harmonic transition-state theory on rev-vdW-DF2 gives decomposition of adsorbed RuH2(PF3) to adsorbed RuH2 and adsorbed PF3 on the Ru(0001) surface (remark: this method missed its lab check on barriers; an earlier saddle may be higher) a log10 of the forward rate constant in s⁻¹ (200 °C) of 10.3, a log10 of the forward rate constant in s⁻¹ (300 °C) of 10.6, a log10 of the forward rate constant in s⁻¹ (400 °C) of 10.9 and a log10 of the backward rate constant in s⁻¹ (300 °C, per site at unit coverages) of 7.5.

rev-vdW-DF2 gives the band of the Si-O stretch of O bonded to Hf and Si (the lower in wavenumber of 2 such; one mode per cell) at the reacting site after the step O-H* + O-Hf(NEtMe)3* → (O)2Hf(NEtMe)2* + HNEtMe (earlier: Hf(NEtMe)4 binds at O-H and loses NEtMe as HNEtMe) on a-SiO2 terminated by OH at an areal density of 4.1 nm⁻² (slab model with a cell area of 1.5 nm²) (remark: not checked against measurements; one small patch, and a learned potential made the glass; the product may have lower forms) an infrared intensity (per cell, field normal to the surface) of 0.0 km/mol.

harmonic transition-state theory on RPBE//rev-vdW-DF2 gives the process MoO(NH2)Cl4(a) → MoO(HCl)(NH)Cl3(a) on a β-Mo2N(001) slab terminated by Mo/N a log10 of the forward rate constant in s⁻¹ (200 °C) of -4.0, a log10 of the forward rate constant in s⁻¹ (300 °C) of -0.9, a log10 of the forward rate constant in s⁻¹ (400 °C) of 1.3 and a log10 of the backward rate constant in s⁻¹ (300 °C) of 0.8.

RPBE gives the zirconium–vacancy pair moving on the titanium sublattice in delta-titanium mononitride (path: the lowest for long-range travel) (remark: not checked against measurements) a migration barrier of 4.24 eV, a migration volume (positive if pressure raises the barrier) of 4.4 Å³, a slope of the migration barrier with tensile biaxial strain in the (001) plane (minimum over orientations) of -292 meV/%, a slope of the migration barrier with tensile biaxial strain in the (001) plane (maximum over orientations) of -21 meV/%, a slope of the migration barrier with tensile strain under uniaxial stress along [100] (minimum over orientations) of -119 meV/% and a slope of the migration barrier with tensile strain under uniaxial stress along [100] (maximum over orientations) of 102 meV/%.

HSE06 predicts that palladium diffusing interstitially in wurtzite gallium(III) nitride (path: the lowest for long-range travel within one plane, charge 0) (remark: not checked against measurements) has a migration barrier of 0.63 eV, a migration volume (positive if pressure raises the barrier) of -1.5 Å³, a slope of the migration barrier with tensile biaxial strain in the (001) plane of 86 meV/%, a slope of the migration barrier with tensile strain under uniaxial stress along [100] (minimum over orientations) of 24 meV/% and a slope of the migration barrier with tensile strain under uniaxial stress along [100] (maximum over orientations) of 41 meV/%.

r²SCAN ΔSCF on r²SCAN+rVV10 geometries predicts that an F atom (in F4HMoO; bonded to Mo; accepting an H bond from O; one of 3 alike) of the adsorbed product of the step O-MoF5* + H2O → O-MoF4(OH)* + HF (earlier: MoF6 binds at O-H and loses F as HF) on hydroxylated α-Al2O3(0001), with 15.3 bridging OH per nm² (coverage 0.73 per nm²) (remark: its lab check passed, but had no case like this; the product may have lower forms; less sure, as electrons probably drifted into a level that the hole pulls down) has a core-level F 1s binding energy (from the vacuum level of the adsorbate-free surface, calibrated to one measured line) of 689.51 eV.

In experiments on Si (Fd-3m), the defect level below the conduction band is 0.19 eV (for N, donor). r²SCAN predicts that substitutional nitrogen (N_{Si}) in diamond cubic elemental silicon (lowest-energy configuration for each charge state) has a transition level above valence band (+1/0) of 0.16 eV, a pressure coefficient of the transition level's height above the valence band (+1/0) of 43 meV/GPa and a pressure coefficient of the transition level's depth below the conduction band (+1/0) of -60 meV/GPa.

HSE06 predicts that B2 PdAl in Pm-3m (r2SCAN structure) has a mean Fermi velocity of 13.1 ×10⁵ m/s.

PBEsol with spin-orbit coupling predicts that α-In2Se3-like monolayer In2S3 (εxx = εyy = -2%, geometry optimized from a polar structure, bottom metal CN = 4, top metal CN = 6) (remark: not checked against measurements; another form is lower than the polar one) has a valence band maximum relative to the vacuum above (at Γ) of -6.895 eV and a conduction band minimum relative to the vacuum above (at Γ) of -5.693 eV.

ωB97M-V//ωB97X-D3(BJ) predicts that the gas-phase ion-pair formation e⁻ + SbH2(SMe) → SbH2⁺ + SMe⁻ + e⁻ (remark: not checked against measurements) has a thermochemical threshold energy at 0 K of 9.17 eV.

transition-state theory with Eckart tunneling on ωB97M-V//ωB97X-D3(BJ) gives the gas-phase ligand exchange Ni(CH2CHCH2)2 + Zn(C2H5)2 → Ni(CH2CHCH2)(C2H5) + Zn(CH2CHCH2)(C2H5) (remark: not checked against measurements) a log10 of the reaction probability per collision (100 °C, high-pressure limit) of -11.5, a log10 of the reaction probability per collision (200 °C, high-pressure limit) of -8.9, a log10 of the reaction probability per collision (300 °C, high-pressure limit) of -7.9 and a log10 of the reaction probability per collision (400 °C, high-pressure limit) of -7.6.

r²SCAN ΔSCF on HSE06 geometries gives an O atom (bonded to 2 Si at 1.63 to 1.64 Å with an angle of 125°; 2.5 Å from the defect's centre; 1.1 Å into the amorphous SiO2 from the interface) at interstitial H (charge +1; 1.4 Å into the Si from the interface) in a stack of SiO2 film on the Si(110) substrate (remark: atoms' shifts narrowly missed their lab check; one small model of the interface) a core-level O 1s binding-energy shift (relative to the mean line inside the amorphous SiO2 without the defect) of -0.34 eV.

r²SCAN+rVV10 gives Gd,Ce-codoped polar orthorhombic (Pca2_1) Hf0.5Zr0.5O2 with Gd on 6.25% and Ce on 3.12% of the cation sites and compensating vacancies on 1.56% of the O sites (zero pressure, single Zr15Hf14Gd2CeO63 SQS realization, uniform (no nucleation or domain walls) switching through the tetragonal phase) (remark: not checked against measurements) a switching barrier of 46.8 meV per formula unit, an energy of the reversed state relative to the start, with the dopants left in place of 29.6 meV per formula unit and a spontaneous polarization (half the charge switched along c) of 46.2 μC/cm².

r²SCAN-D4//ωB97X-D3(BJ) gives the SiClBr2 + Br⁻ channel of DEA to gaseous SiClBr3 (remark: not checked against measurements) a thermochemical threshold energy at 0 K of 0.38 eV.

r²SCAN predicts that a suspended (110)-oriented film, 1.13 nm in thickness, of moly disilicide in I4/mmm (number of atomic layers: 5, T: 300 K, transport axis: [1-1-1]) (remark: not checked against measurements) has a ballistic conductance per width (Fermi level shifted by -0.2 eV) of 5.34 G₀/nm, a ballistic conductance per width (Fermi level shifted by -0.1 eV) of 4.87 G₀/nm, a ballistic conductance per width (Fermi level shifted by +0.1 eV) of 4.94 G₀/nm and a ballistic conductance per width (Fermi level shifted by +0.2 eV) of 5.92 G₀/nm.

r²SCAN-D4//ωB97X-D3(BJ) gives gaseous guan (name: the neutral radical of the N,N'-diisopropyl-2-dimethylamidoguanidinato ligand) (remark: this method's mean absolute error is over its lab check's limit) an adiabatic electron affinity of 1.88 eV.